Simulation summary

DFT (PBEsol) run on Rb2TiBr2Cl4 (I4/mmm) finished: volume = 28.6 A^3/atom